Calculated properties

compound, space group, system, theory, remark, result
V4GaSiC2, P-6m2, -, GGA-PBEsol, -, formation energy -0.62 eV per atom
Cs3KAu2P2, Pm, -, r²SCAN, -, average distance between P and its 2 nearest neighbours 2.400 Å
AlW₂, I4/mcm, -, GGA-PBEsol, -, density of states N(E) averaged over approximately EF ± 0.2 eV 0.610 states/eV per atom; Hill-averaged shear modulus GH 111.9 GPa; Young's modulus (Voigt–Reuss–Hill average) 291.2 GPa; stiffness matrix element C11 362.6 GPa; stiffness matrix element C12 220.3 GPa; stiffness matrix element C13 155.2 GPa
Cd₂AgCuBa₂S₅, Cm, -, GW (G₀W₀@r²SCAN), -, computed smallest valence-to-conduction band gap at the same k-point 1.886 eV
AuMgBi, F-43m, at 3 GPa, HSE, -, lowest zone-center optical phonon frequency (negative if imaginary) 116.0 cm-1
NiHfGe, Pnma, -, r²SCAN, -, incompressibility 175 GPa
Al₃CuNiRu, P4mm, -, MACE-MPA-0 (machine-learned potential), -, Hill-averaged shear modulus GH 81.06 GPa; Young's modulus (Voigt–Reuss–Hill average) 207.8 GPa; stiffness matrix element C11 251.7 GPa; stiffness matrix element C12 115.2 GPa; stiffness matrix element C13 116.4 GPa; stiffness matrix element C33 231.7 GPa
As₂SSe₂, R-3m, -, rVV10, -, volume per atom 23.2 Å³/atom
Pb3Sn3SeS5, Cm, -1.5% biaxial strain in the (100) plane, GGA-PBEsol, without LO-TO splitting, highest optical phonon frequency at Γ 226 cm-1
ReMoTiS₆, Cm, external pressure of 3 GPa, HSE06+D3(BJ), -, computed Eg 0.00 eV
LiInCaS₃, C2/m, -, r²SCAN+rVV10, -, volume per atom 19.9 Å³/atom
HfPt5, Cmmm, -, HSE, -, computed Eg 0.00 eV
strontium orthostannate, Cmce, -, AM05, -, volume per atom 14.9 Å³/atom
In4Sn4Bi3Sb, P-43m, -, HSE, -, formation energy 0.16 eV per atom
AlB2-type chromium diboride, P6/mmm, -, GGA-PBEsol, -, magnetic moment per atom 0.19 Bohr magnetons per atom
GaAuZr, F-43m, -, r²SCAN+rVV10, -, conduction-band effective mass 0.43 m_e